First-principles data

| Formula | Symmetry | observed | Functional | Remark | Result |
|---|---|---|---|---|---|
| Fm-3m PrN(100) on P-3c1 Mg4Ta2O9(0001) | - | - | r2SCAN+rVV10 with HSE06 band edges | 4f levels left out | valence band lineup (PrN measured from Mg4Ta2O9) 4.09 eV; conduction band lineup (PrN measured from Mg4Ta2O9) -1.38 eV |
| R-3c CaCO3(21-34) covered by F-43m ZnS(110) | - | - | r2SCAN+rVV10 with HSE06 band edges | - | valence band lineup (ZnS measured from CaCO3) 1.90 eV; conduction band lineup (ZnS measured from CaCO3) -1.83 eV |
| SnS2 monolayer/TaS2 interface | - | - | r2SCAN+rVV10 | - | energy per unit area to separate the interface into unrelaxed slabs 0.242 J/m^2; interfacial spacing 3.31 Å; WF of the contact 6.13 eV; vacuum level change (sheet-covered minus bare surface) -0.0962 eV |
| P63/mmc Na3As(10-10) covered by I-42d MgGeP2(101) | - | - | r2SCAN+rVV10 with HSE06 band edges | - | valence band lineup (MgGeP2 measured from Na3As) -0.584 eV; conduction band lineup (MgGeP2 measured from Na3As) 0.785 eV |
| barium bismuth oxide BaBi2O4 | C2/m, No. 12 | - | DFT (r2SCAN) | - | net magnetic moment μ 0.0 μB/atom |
| a-ZrO2 with a Ta overlayer | - | - | DFT (r2SCAN) | a learned potential made the glass; this method failed a lab check: effective work function on HfO₂ | effective work function (EWF) 3.96 eV |
| vertical TiNBr/W0.25Mo0.75S2 heterostructure of monolayers | - | - | r2SCAN+rVV10 | - | binding energy between the layers 13.6 meV/Å^2; interlayer spacing 3.44 Å; interlayer dipole step -0.0658 eV |
| Cmc21 Mg2PN3(100)/P42/mnm TiO2(100) | - | - | r2SCAN+rVV10 | - | work of separation 0.712 J/m^2; shortest interatomic distance across the interface 2.09 Å; dipole potential step across the interface -1.55 eV |
| In0.1875Al0.5625Ga0.25N/Al0.1875Ga0.8125N on GaN(0001) | - | - | HSE06+SOC | this method failed a lab check: barrier for holes | valence band lineup (In0.1875Al0.5625Ga0.25N measured from Al0.1875Ga0.8125N) -0.0358 eV |
| R-3m KNdTe2(10-14) on P21/c Ba3As14(010) | - | - | r2SCAN+rVV10 | - | work of separation 0.412 J/m^2; shortest interatomic distance across the interface 2.89 Å; dipole potential step across the interface -0.471 eV |
| Au on a Si(110) substrate | - | Au on Si: Schottky barrier for electrons 804 meV (300 K, n-type, scattering-theory analysis of yield, internal photoemission), Schottky barrier for holes 0.35 eV (p-type) | r2SCAN with HSE06 band edges | this method failed a lab check: a barrier's change between two contacts on one III–V crystal; this method failed a lab check: a barrier's change between two nitrides or other such compounds on Si or Ge | barrier height Φ_Bn 0.722 eV; barrier height Φ_Bp 0.397 eV |
| I-4 InPS4(100) on C2/c CaAl4O7(100) | - | - | r2SCAN+rVV10 with HSE06 band edges | - | valence band lineup (InPS4 measured from CaAl4O7) 0.883 eV; conduction band lineup (InPS4 measured from CaAl4O7) -1.53 eV |
| Im-3m Li(110)/Pbam Y4C5(110), fit 2 | - | - | r2SCAN+rVV10 | - | work of separation 1.39 J/m^2; shortest interatomic distance across the interface 2.07 Å; contact potential V_c -0.319 eV |
| Fe-Pt compound Fe4Pt | R-3m, No. 166 | - | DFT (r2SCAN) | - | maximum local magnetic moment 3.05 μB; volume magnetization μ_0M 2.23 T; magnitude of the spin polarization at the Fermi level 46 %; E(lowest non-FM order) − E(FM) 134 meV per magnetic atom |
| CuCdAlTe3 | Cm | - | an optimally tuned hybrid (PBE-based) | - | tuned short-range exact-exchange admixture 32.8 %; spread of the Wannier function used for tuning 3.10 Å² |
| P63mc MoN(10-10)/Fm-3m SrO(100) | - | - | r2SCAN+rVV10 | this method failed a lab check: work of separation | work of separation 0.919 J/m^2 |
| LaScO3(001) (orthorhombic perovskite structure)/Bi(0001) interface | - | - | r2SCAN+rVV10 | this method failed a lab check: a work of adhesion's change between two substrates | work of separation 0.380 J/m^2; interfacial work of adhesion (bounded above by 2γ of the metal) 0.382 J/m^2; Young's contact angle 76.8 ° |
| Pm-3m TmIn3(110) on Pnma YScO3(001), fit 2 | - | - | r2SCAN+rVV10 | this method failed a lab check: work of separation | work of separation 1.61 J/m^2 |
| C-terminated WC(0001) (tungsten carbide structure)/Ag(001) interface | - | - | r2SCAN+rVV10 | - | work of separation 2.80 J/m^2; interfacial work of adhesion (bounded above by 2γ of the metal) 2.59 J/m^2; Young's contact angle 0 °; interfacial separation 1.69 Å |
| F-43m ZnSe(100)/R-3m Ca2PI(10-14), fit 2 | - | - | r2SCAN+rVV10 | - | work of separation 0.656 J/m^2; shortest interatomic distance across the interface 2.28 Å; dipole potential step across the interface 1.03 eV |
| I4/mmm In(001)/Fm-3m ScS(100) | - | - | r2SCAN+rVV10 | - | work of separation 0.857 J/m^2; shortest interatomic distance across the interface 3.07 Å; contact potential V_c 1.17 eV |
| CdGeN2 | Pna21 | - | derived from HSE06 and from an estimate of the branch point (r2SCAN) | - | shifted branch-point energy relative to the conduction band minimum -0.022 eV |
| Pm-3m RbMnF3(100)/F-43m BN(100) | - | - | r2SCAN+rVV10 | - | work of separation 1.74 J/m^2; shortest interatomic distance across the interface 1.39 Å; dipole potential step across the interface -1.51 eV |
| P-6m2 WN(0001)/R-3m Ba3P2O8(0001) | - | - | r2SCAN+rVV10 | this method failed a lab check: work of separation | work of separation 0.712 J/m^2 |
| Fm-3m Au(111)/I41/amd YSi2(101), fit 3 | - | - | r2SCAN+rVV10 | - | work of separation 2.52 J/m^2; shortest interatomic distance across the interface 2.37 Å; contact potential V_c 1.61 eV |
| double perovskite Ca2AlTaO6 | - | - | QSGW with the vertex | - | QP energy gap at the vertex-corrected QSGW level 7.50 eV; vertex-corrected QSGW direct band gap 7.57 eV |
| MgO(001) (rock salt structure)/CoAl(110) interface | - | - | r2SCAN+rVV10 with HSE06 band edges | - | barrier height Φ_Bn 3.89 eV |
| R-3m GaGeTe(0001)/R-3m Ge4As2Te7(0001) | - | - | r2SCAN+rVV10 | - | work of separation 0.290 J/m^2; shortest interatomic distance across the interface 4.03 Å; dipole potential step across the interface -0.0470 eV |
| Immm Sr2PdO3(101) covered by P63/mmc InGaO3(0001) | - | - | r2SCAN+rVV10 with HSE06 band edges | - | valence band lineup (InGaO3 measured from Sr2PdO3) -2.05 eV; conduction band lineup (InGaO3 measured from Sr2PdO3) -0.782 eV |
| R-3m Bi3Se4(0001) on P63/mmc C(0001) | - | - | r2SCAN+rVV10 | - | work of separation 0.289 J/m^2; shortest interatomic distance across the interface 3.70 Å; contact potential V_c 0.307 eV |
| Imm2 Cu2SnTe3(010)/Fm-3m TiC(100) | - | - | r2SCAN+rVV10 | - | work of separation 1.03 J/m^2; shortest interatomic distance across the interface 1.97 Å; contact potential V_c -0.0995 eV |
| Cmcm SrSn(010)/I-42d CdSiAs2(110) | - | - | r2SCAN+rVV10 | this method failed a lab check: work of separation | work of separation 0.875 J/m^2 |